{"formula": "HgSbP", "sg": "P3m1", "case": "S substituting for P, 1 in 24", "xc": "DFT-r2SCAN", "density of states within about 0.4 eV of the Fermi level [states/eV per atom]": 0.290}
{"formula": "Hf3 N8 Ta1 Zr3", "sg": "R-3m", "case": "neutral Hf vacancy (VHf), 30 atoms per supercell", "xc": "DFT-r2SCAN", "density of states within about 0.4 eV of the Fermi level [states/eV per atom]": 0.208}
{"formula": "Pt1 Se2 Ta1 Te2", "sg": "P-3m1", "case": "neutral Se-on-Pt antisite (SePt), 24 atoms per supercell", "xc": "r²SCAN+rVV10", "density of states within about 0.4 eV of the Fermi level [states/eV per atom]": 0.356}
{"formula": "Mo1 V4 Zr1", "sg": "F-43m", "xc": "SG4", "density of states within about 0.4 eV of the Fermi level [states/eV per atom]": 1.300}
{"formula": "Au2 Cu1 Pd2", "sg": "C2/m", "case": "Cd replacing Pd (CdPd) (next to 7 Au, 3 Cu and 2 Pd), doped with 12.5% cadmium", "xc": "DFT-HSE06", "density of states within about 0.4 eV of the Fermi level [states/eV per atom]": 0.263}
{"formula": "PdBiSe", "sg": "P213", "case": "Ni substituting for Pd, 1 in 8", "xc": "BEEF-vdW", "density of states within about 0.4 eV of the Fermi level [states/eV per atom]": 0.429}
{"formula": "C2 Hf4 Sb1 Zn1", "sg": "P-6m2", "case": "neutral Hf vacancy (VHf) (site 1 of 2), 32 atoms per supercell", "xc": "SG4", "density of states within about 0.4 eV of the Fermi level [states/eV per atom]": 0.482}
{"formula": "O1 Sc3 Zr1", "sg": "Cm", "xc": "r²SCAN-L", "density of states within about 0.4 eV of the Fermi level [states/eV per atom]": 1.086}
{"formula": "Gd1 O4 Pd2", "sg": "I41/a", "xc": "DFT-HSE06", "density of states within about 0.4 eV of the Fermi level [states/eV per atom]": 0.148, "spin polarisation near the Fermi level [%]": 1.57, "largest spin moment on one atom [μB]": 6.942}
{"formula": "Sr2PdSn3", "sg": "Fmmm", "case": "Eu substituting for Sr (next to 2 Pd and 10 Sn), 12.5% Eu", "xc": "AM05+U", "density of states within about 0.4 eV of the Fermi level [states/eV per atom]": 0.454, "spin polarisation near the Fermi level [%]": -0.15, "net spin moment of the cell [μB]": 7.091, "largest spin moment on one atom [μB]": 6.767}
{"formula": "Cr1 Mo1 N2 Nb1 W1", "sg": "P4mm", "xc": "PBEsol+SOC", "density of states within about 0.4 eV of the Fermi level [states/eV per atom]": 0.489, "largest spin moment on one atom [μB]": 1.893, "largest orbital moment on one atom, in size [μB]": 0.038}
{"formula": "Mo3 Nb1 Se6 Te2", "sg": "P1", "case": "Cl replacing Se (ClSe) (site 1 of 6), 1 out of 12", "xc": "r²SCAN+D3(BJ)-ATM", "density of states within about 0.4 eV of the Fermi level [states/eV per atom]": 0.467}
{"formula": "Ga3 Ge1 Pd4 Y2", "sg": "P-4m2", "xc": "HSEsol", "density of states within about 0.4 eV of the Fermi level [states/eV per atom]": 0.390}
{"formula": "In3 Mg2 S8 V1", "sg": "R-3m", "case": "neutral native vanadium interstitial, 28 atoms per supercell", "xc": "DFT-r2SCAN", "density of states within about 0.4 eV of the Fermi level [states/eV per atom]": 0.171, "spin polarisation near the Fermi level [%]": 64.57, "net spin moment of the cell [μB]": 7.004, "largest spin moment on one atom [μB]": 2.302}
{"formula": "LaPtBi (lanthanum platinum bismuthide)", "sg": "P63mc", "xc": "BLYP", "density of states within about 0.4 eV of the Fermi level [states/eV per atom]": 0.322}
{"formula": "C4 Hf1 N1 Zr7", "sg": "R3m", "xc": "DFT-r2SCAN", "remark": "doubtful: the average over energy may be far from the value at the Fermi level itself, and can even change the other way", "density of states within about 0.4 eV of the Fermi level [states/eV per atom]": 0.354}
{"formula": "La2NiAg", "sg": "P21/m", "case": "neutral La interstitial, 32-atom cell", "xc": "SG4", "density of states within about 0.4 eV of the Fermi level [states/eV per atom]": 0.918}
{"formula": "Rh1 Ru1 Sn1 Zn1", "sg": "F-43m", "xc": "DFT-HSE06", "density of states within about 0.4 eV of the Fermi level [states/eV per atom]": 0.241}
{"formula": "Al4 Ca3 Pd4", "sg": "I-42m", "xc": "DFT-HSE06", "density of states within about 0.4 eV of the Fermi level [states/eV per atom]": 0.409}
{"formula": "Co1 Hf12 N4 Zn11", "sg": "R3m", "xc": "vdW-DF3-opt1", "remark": "doubtful: the average over energy may be far from the value at the Fermi level itself, and can even change the other way", "density of states within about 0.4 eV of the Fermi level [states/eV per atom]": 0.581}
{"formula": "V2Rh2In", "sg": "I4/mmm", "xc": "rev-vdW-DF2", "remark": "doubtful: the average over energy may be far from the value at the Fermi level itself, and can even change the other way", "density of states within about 0.4 eV of the Fermi level [states/eV per atom]": 0.844}
{"formula": "B1 La1 N1 Rh1", "sg": "P4/nmm", "case": "Y replacing La (YLa), 1 out of 8", "xc": "DFT-HSE06", "density of states within about 0.4 eV of the Fermi level [states/eV per atom]": 0.136}
{"formula": "Bi4 S1 Se2", "sg": "C2/m", "xc": "r²SCAN+rVV10", "density of states within about 0.4 eV of the Fermi level [states/eV per atom]": 0.137}
{"formula": "Au1 Sb3 Sn4", "sg": "Pmn21", "xc": "r²SCAN+SOC", "density of states within about 0.4 eV of the Fermi level [states/eV per atom]": 0.173}
{"formula": "Ag1 Al1 Mo3 Nb3", "sg": "R3", "xc": "DFT-r2SCAN", "density of states within about 0.4 eV of the Fermi level [states/eV per atom]": 1.007}
{"formula": "Co1 Ge2 Pd1 Si2", "sg": "R3m", "case": "Sn replacing Si (SnSi) (4-fold site), 1 out of 8", "xc": "DFT-PBEsol", "density of states within about 0.4 eV of the Fermi level [states/eV per atom]": 0.307}
{"formula": "Au1 Ga4 Pt3 Sr2", "sg": "C222", "xc": "r²SCAN+SOC", "density of states within about 0.4 eV of the Fermi level [states/eV per atom]": 0.460}
{"formula": "Ir4 Mg1 Y1", "sg": "F-43m", "xc": "DFT-HSE06", "density of states within about 0.4 eV of the Fermi level [states/eV per atom]": 0.603}
{"formula": "Cu2 Mg1 Y2", "sg": "P4/mbm", "xc": "DFT-PBEsol", "density of states within about 0.4 eV of the Fermi level [states/eV per atom]": 0.866}
{"formula": "AlB2-type tantalum diboride", "sg": "P6/mmm", "case": "Y replacing Ta (YTa), doped with 4.17% yttrium", "xc": "DFT-HSE06", "remark": "doubtful: the k-mesh, or the interpolation on it, may be too coarse", "density of states within about 0.4 eV of the Fermi level [states/eV per atom]": 0.251}
{"formula": "Al1 Cu1 Mg3 Y3 Zn1", "sg": "P-6", "xc": "HSEsol", "density of states within about 0.4 eV of the Fermi level [states/eV per atom]": 0.535}
{"formula": "As1 Nb5 Te2", "sg": "Pm", "case": "dopants far apart", "xc": "r²SCAN-L", "density of states within about 0.4 eV of the Fermi level [states/eV per atom]": 0.663}